HgO₆Se₂Tl₂ (space group R3̄m) | HSE06 | theoretical smallest direct gap: 3.38 eV
KP₈ (space group P1) | HSE06 | theoretical smallest direct gap: 2.25 eV